| compound | system | theory | remark | result |
|---|---|---|---|---|
| hydroxylated m-ZrO2(-111) with 4.5 bridging OH/nm² | reaction O-H* + HfCp2Cl2 → O-Hf(C5H5)Cl2* + CpH (HfCp2Cl2 = dichlorobis(cyclopentadienyl)hafnium), surface cell area 1.33 nm² | HSE06-D3(BJ)//r2SCAN+rVV10 | r2SCAN+rVV10 missed its lab check on barriers; a higher saddle may lie on the way; a lower path may exist; other bonds change too | apparent barrier (transition state vs. separated reactants) -0.84 eV; highest energy barrier from a minimum lying on the path itself 1.39 eV |
| amorphous SiO2 with 4.1 OH per nm² | reaction O-H* + InMe3 → O-InMe2* + CH4 (InMe3 = trimethylindium) at a full inhibitor layer of (dimethylamino)trimethylsilane (bound by SiMe3(NMe2) + H* → SiC3H9* + C2H7N; 2.8 per nm²), 1.45 nm² cell | r2SCAN+rVV10 | not checked against measurements; one patch of a glass that a learned potential made; the slab has a lower form | apparent barrier (transition state vs. separated reactants) 0.57 eV; activation barrier from the adsorbed state 1.18 eV; increase in TS energy caused by the inhibitor, relative to the uninhibited surface, each at its best site 1.20 eV; ΔE_rxn (separated reactants → adsorbed products) -0.86 eV; ΔE, separated reactants → separated products -1.14 eV |
| bare TiN(100) slab | reaction [C4H9S]* + Ru(PhEt)(Et-chd) → [C4H9S]Ru(PhEt)* + Et-chd (Ru(PhEt)(Et-chd) = (1-ethyl-1,4-cyclohexadiene)(ethylbenzene)ruthenium) at a full inhibitor layer of butanethiol (bound by BuSH → C4H9S* + ½ H2; 5.6 per nm²), less one molecule per cell,, surface cell area 1.78 nm² | r2SCAN+rVV10 | not checked against measurements; from a constrained structure, not a true saddle; its electronic state is in doubt; the reference layer relaxed to a lower form | apparent barrier (transition state vs. separated reactants) 3.60 eV; activation barrier from the adsorbed state 4.23 eV |
| clean Cu(111) | reaction Ru(EtCp)2 → C14H17Ru* + H* (by C-H scission; Ru(EtCp)2 = bis(ethylcyclopentadienyl)ruthenium) at a full inhibitor layer of butylamine (bound by BuNH2 → C4H10N* + ½ H2; 6.1 per nm²), surface cell area 1.48 nm² | rev-vdW-DF2//r2SCAN+rVV10 | not checked against measurements; a surface atom is drawn up, over an unknown barrier; an inhibitor lifts off the surface, over an unknown barrier; from a constrained structure, not a true saddle; includes a rearrangement of the surface | apparent barrier (transition state vs. separated reactants) 2.63 eV; activation barrier from the adsorbed state 2.99 eV; increase in TS energy caused by the inhibitor, relative to the uninhibited surface, each at its best site 2.29 eV |
| a-SiCN:H (39 at.% H, Si36N22C28H54) | reaction Si-C + H2O → Si-OH + H-C of one molecule with one Si-C bond, one scissile bond (1.89 Å) chosen for a low-lying product state, attacked Si centre bound to 1 H, 1 N and 2 C, leaving-group C bound to 1 H and 3 Si at 90°, 110° and 146° to the scissile bond | PBE0-D3(BJ) on r2SCAN+rVV10 geometries | barely checked against measurements; the glass is a bond-switching model; probably about 0.2 eV too low, to judge by coupled cluster on molecules | E(TS) − E(free molecule) − E(empty glass) 1.47 eV; activation energy Ea from the lowest-energy pre-reaction state at the bond 1.86 eV |
| clean Ru(0001) | reaction CoCp(CO)2 → C7H4CoO2* + H* (by C-H scission; CoCp(CO)2 = dicarbonyl(cyclopentadienyl)cobalt) at a full inhibitor layer of butanethiol (bound by BuSH → C4H9S* + ½ H2; 5.7 per nm²), less one molecule per cell,, surface cell area 1.57 nm² | rev-vdW-DF2//r2SCAN+rVV10 | not checked against measurements | apparent barrier (transition state vs. separated reactants) 0.39 eV; activation barrier from the adsorbed state 0.81 eV; increase in TS energy caused by the inhibitor, relative to the uninhibited surface, each at its best site 3.11 eV; ΔE_rxn (separated reactants → adsorbed products) -0.05 eV |
| clean W(110) | reaction MoOCl4 → MoOCl3* + Cl* at a full inhibitor layer of aniline (bound by aniline → C6H6N* + ½ H2; 2.0 per nm²), surface cell area 1.48 nm² | r2SCAN+rVV10 | not checked against measurements | apparent barrier (transition state vs. separated reactants) -5.21 eV; activation barrier from the adsorbed state 0.50 eV; ΔE_rxn (separated reactants → adsorbed products) -5.50 eV |
| amorphous Si3N4 with surface densities of 4.3 NH2 and 4.3 NH per nm² | reaction [C5H7O2]* + WF6 → F* + [C5H7O2]WF5 at a full inhibitor layer of acetylacetone (enol) (bound by Hacac + NH2* → C5H7O2* + NH3; 3.4 per nm²), surface cell area 1.16 nm² | optB88-vdW//r2SCAN+rVV10 | not checked against measurements; a higher saddle may lie on the way; an unconfirmed saddle; its edge-sharing tetrahedra may be unusually reactive; one patch of a glass that a learned potential made; the slab has a lower form | apparent barrier (transition state vs. separated reactants) 2.59 eV; activation barrier from the adsorbed state 3.04 eV |
| Cu2O(100) with bridging OH at an areal density of 5.6/nm², standing in for copper's native oxide | reaction Hf(NMe2)4 → Hf(NMe2)3* + NMe2* (Hf(NMe2)4 = tetrakis(dimethylamido)hafnium) at a full inhibitor layer of acetylacetone (enol) (bound by Hacac + OH* → C5H7O2* + H2O; 2.8 per nm²), surface cell area 1.43 nm² | optB88-vdW//r2SCAN+rVV10 | not checked against measurements; a higher saddle may lie on the way; an unconfirmed saddle | apparent barrier (transition state vs. separated reactants) 2.33 eV; activation barrier from the adsorbed state 3.13 eV |
| clean Mo(110) | reaction MoCp2H2 → MoH(C5H5)2* + H* (MoCp2H2 = bis(cyclopentadienyl)dihydridomolybdenum) at a full inhibitor layer of (dimethylamino)trimethylsilane (bound by SiMe3(NMe2) → SiC5H14N* + ½ H2; 2.0 per nm²), surface cell area 1.54 nm² | r2SCAN+rVV10 | not checked against measurements; the inhibitors move aside, over an unknown barrier; the top may be a constrained point on the way into the layer | apparent barrier (transition state vs. separated reactants) 0.18 eV; increase in TS energy caused by the inhibitor, relative to the uninhibited surface, each at its best site 3.46 eV |
| a-Al2O3 with an OH site density of 7.2 sites/nm² | reaction [C2H3O2]* + MoCp2H2 → H* + [C2H3O2]MoH(C5H5)2* (MoCp2H2 = bis(cyclopentadienyl)dihydridomolybdenum) at a full inhibitor layer of acetic acid (bound by AcOH + OH* → C2H3O2* + H2O; 5.4 per nm²), less one molecule per cell,, surface cell area 1.11 nm² | optB88-vdW//r2SCAN+rVV10 | not checked against measurements; from a constrained structure, not a true saddle; one patch of a glass that a learned potential made; the reference layer relaxed to a lower form; the slab has a lower form | apparent barrier (transition state vs. separated reactants) 1.06 eV; activation barrier from the adsorbed state 2.04 eV |
| OH-terminated wurtzite ZnO(0001) with a bridging hydroxyl density of 5.6 nm⁻² | reaction O-H* + HfCl4 → O-HfCl3* + HCl, surface cell area 1.08 nm² | ωB97M-V//r2SCAN+rVV10 | r2SCAN+rVV10 missed its lab check on barriers; other bonds change too; the polar slab has an unscreened field | apparent barrier (transition state vs. separated reactants) -2.90 eV; highest energy barrier from a minimum lying on the path itself 1.51 eV |
| clean Co(0001) | reaction [C6H5N]H* + HfCl4 → [C6H5N]HfCl3* + HCl at a full inhibitor layer of aniline (bound by aniline → C6H6N* + ½ H2; 2.0 per nm²), surface cell area 1.47 nm² | rev-vdW-DF2//r2SCAN+rVV10 | not checked against measurements; from a constrained structure, not a true saddle; the true top may be higher | apparent barrier (transition state vs. separated reactants) -0.49 eV; activation barrier from the adsorbed state 1.30 eV |
| amorphous phase of Al2SiO5 | reaction Si-O + HF → Si-F + H-O of one molecule with one Si-O bond, at a representative 1.7 Å Si–O bond, with the attacked Si coordinated by 4 O, and the leaving O by 2 Si and 1 Al at 92° and 139° to that bond | r2SCAN+rVV10 | barely checked against measurements; a learned potential made the glass; other bonds change too; probably about 0.2 eV too low, to judge by coupled cluster on molecules; the search is unsure in glasses with a metal; includes a lasting rearrangement of the glass | E(TS) − E(free molecule) − E(empty glass) 1.02 eV |
| amorphous HfO2 with 6.7 OH per nm² | reaction [C4H4N]* + Hf(NMe2)4 → NMe2* + [C4H4N]Hf(NMe2)3 (Hf(NMe2)4 = tetrakis(dimethylamido)hafnium) at a full inhibitor layer of pyrrole (bound by pyrrole + OH* → C4H4N* + H2O; 3.3 per nm²), 1.19 nm² cell | optB88-vdW//r2SCAN+rVV10 | not checked against measurements; from a constrained structure, not a true saddle; one patch of a glass that a learned potential made; the constraint may raise the top | apparent barrier (transition state vs. separated reactants) 0.18 eV; activation barrier from the adsorbed state 1.43 eV |
| amorphous TiO2 with 4.1 OH per nm² | reaction Ru(tmm)(CO)3 → Ru(tmm)(CO)2* + CO (Ru(tmm)(CO)3 = tricarbonyl(trimethylenemethane)ruthenium) at a full inhibitor layer of ethanol (bound by EtOH + OH* → C2H5O* + H2O; 4.1 per nm²), less one molecule per cell,, 1.46 nm² cell | rev-vdW-DF2//r2SCAN+rVV10 | not checked against measurements; an unconfirmed saddle; one patch of a glass that a learned potential made | apparent barrier (transition state vs. separated reactants) 1.22 eV; activation barrier from the adsorbed state 1.75 eV; increase in TS energy caused by the inhibitor, relative to the uninhibited surface, each at its best site 0.17 eV |